Within DFT-PBEsol, BaLaAu2Sn2 (P-3m1, no. 164) is found to have a density of states within about 0.2 eV of the Fermi level of 0.436 states/eV per atom, a shear modulus (Hill average) of 29.02 GPa, a Young's modulus (Hill average) of 74.23 GPa, an elastic constant C11 of 126.3 GPa, an elastic constant C12 of 39.12 GPa and an elastic constant C13 of 38.32 GPa.
Within DFT-HSE06, a neutral Al vacancy (site 4 of 5) in Mo2NiAl9 (P1) (36-atom cell) is found to have a density of states within about 0.4 eV of the Fermi level of 0.337 states/eV per atom.
Within DFT-PBEsol, the neutral O interstitial (O_{i}) in Pd7Cu3 (C2/m, no. 12) (30-atom cell) is found to have a density of states within about 0.4 eV of the Fermi level of 1.032 states/eV per atom.
Within DFT-r2SCAN, the (100) surface of MgHg2Zn2Te5 (I-4m2) (6.7 Å film) is found to have an ionization energy of 5.1 eV.
Within r²SCAN+D3(BJ), a 2D sheet of Th2S2SeH2 (R-3m, no. 166) (3 layers) is found to have an ionization energy of 7.4 eV.
Hf2CSb (R-3m, no. 166) was studied in DFT-HSE06 (remark: doubtful: it includes the strain energy of another functional's geometry), where its formation energy equals -0.8 eV per atom.
Within DFT-PBEsol, hexagonal Gd2O2S (P-3m1) is found to have a lattice constant a of 3.818 Å, a lattice constant c of 6.595 Å, a density of 7.551 g/cm³, a mean distance to the nearest neighbour of 2.402 Å and a shortest distance between two atoms of 2.282 Å. Measurements on it find a = 3.851, c = 6.667 Å (hexagonal La2O3 type) and a density of 7.3 g/cm³ (Tb-activated phosphor).
Within r²SCAN+D3(BJ)-ATM, the (010) surface of Rb2CdFCl3 (Immm) (12.9 Å film) is found to have an electron affinity of 2.4 eV.
The (100) surface of CdSe (P42/mnm) (11.1 Å film) was studied in r²SCAN+D3(BJ)-ATM+SOC (remark: doubtful: it includes the strain energy of another functional's geometry), where its surface energy equals 0.3 J/m².
A neutral Zr vacancy (VZr) (next to 4 Hf and 8 Zr) in HfZr6In (P4/mmm, no. 123) (32-atom cell) was studied in DFT-HSE06, where its density of states within about 0.4 eV of the Fermi level equals 0.929 states/eV per atom.
A neutral Sb-on-Ag antisite defect (SbAg) in FrRb2Ag3Sb2 (R-3m, no. 166) (32-atom cell) was studied in CAM-B3LYP (remark: doubtful), where its net spin moment of the cell equals 2 μB and its largest spin moment on one atom equals 0.579 μB.
ordered ZnSn0.5Si0.25Ge0.25N2 (Pm, no. 6) was studied in AM05 (remark: doubtful: it includes the strain energy of another functional's geometry), where its formation energy equals -0.4 eV per atom.
Within HSE12s, a PtAl3(100) slab (Pnma, no. 62) (10.2 Å film) is found to have a density of states within about 0.2 eV of the Fermi level of 0.323 states/eV per atom.
Within PBEsol+DMFT, an IrCoAl2(110) slab (P4/mmm, no. 123) (4.1 Å film) is found to have a largest lasting moment of a d shell in the paramagnet of 0.756 μB, a largest instantaneous moment of a d shell of 1.487 μB and a mass enhancement of the quasiparticles of 2.336.
Within DFT-HSE06, a neutral O vacancy (VO) (site 1 of 2) in CdIn2SnO6 (R3, no. 146) (30-atom cell) is found to have a calculated widest gap near the Fermi level of 1.256 eV and a calculated gap between filled and empty levels of 1.256 eV.
A 2D sheet of TiSn4Se10 (C2/m, no. 12) (2 layers) was studied in HISS, where its calculated smallest direct gap equals 1.544 eV.
Within DFT-r2SCAN, AlB2NSb2 (Cm) is found to have a lattice constant a of 6.120 Å, a lattice constant b of 3.530 Å, a lattice constant c of 8.796 Å, a density of 5.350 g/cm³, a mean distance to the nearest neighbour of 1.986 Å and a mean distance from Al to its 3 nearest neighbours of 2.094 Å.
A film with its surfaces parallel to the (10-10) planes of RuCoCu (about 9 Å thick, with Ni for the outermost Cu) was studied in HISS, where its calculated band gap equals 0.0 eV.
Within DFT-r2SCAN, a neutral Te vacancy (site 4 of 4) in ZnIn5Te8 (C2) (28-atom cell) is found to have a density of states within about 0.4 eV of the Fermi level of 0.070 states/eV per atom.
an ordered Ga0.6Al0.4As0.6Sb0.4(010) slab (Cm, no. 8) (4.1 Å film) was studied in r²SCAN+rVV10, where its ionization energy equals 5.4 eV.
a Fe6Ga(0001) slab (R-3m, no. 166) (5.7 Å film) was studied in DFT-HSE06 (remark: doubtful: it includes the strain energy of another functional's geometry), where its surface energy equals 2.6 J/m².
BeAg2SiSe4 (I-4, no. 82) was studied in WC (remark: doubtful), where its hole mass (harmonic mean over directions) equals 0.769 m_e.
Within DFT (LDA), vanadium substituting for Pt (next to 3 Se and 3 Te) in a sheet of Pt3Se4Te2 (1 in 9) (remark: doubtful) is found to have a work function of 4.9 eV.
ordered MgAl0.5Ga1.5S2Se2 (P1, no. 1) was studied in DFT-PBEsol, where its formation energy equals -0.9 eV per atom.